(001) monoclinic Pt<sub>2</sub>Al<sub>9</sub> surface (P2<sub>1</sub>/c), 13.2 Å thick layer | WC (remark: doubtful: it includes the strain energy of another functional's geometry) | surface energy: 1.53 J/m2